Q: What does r2SCAN+rVV10 give for Y at the Ca position in CaScNi$_{2}$Al$_{4}$ (space group No. 38) (1 in 4)?
A: The density of states within about 0.4 eV of the Fermi level is 0.454 states/eV per atom.

Task: estimate the r2SCAN+D3(BJ) result for a neutral Se vacancy (site 4 of 4) in TiZr$_{2}$TaSe$_{8}$ (space group No. 12) (24-atom cell).
Answer: density of states within about 0.4 eV of the Fermi level 0.525 states/eV per atom

Q: What does r2SCAN+D3(BJ) give for HfS<sub>6</sub>SnTi (space group R3)?
A: The hole mass (harmonic mean over directions) is 0.766 m_e, the shear modulus (Hill average) is 22.91 GPa, the Young's modulus (Hill average) is 57.03 GPa, the elastic constant C11 is 133.3 GPa and the elastic constant C12 is 37.78 GPa.

Q: What does HSE give for the (11$\bar{2}$0) face of InGa$_{4}$PSb$_{4}$ (space group No. 160) (6.4 Å film)?
A: The theoretical smallest direct gap is 0.900 eV.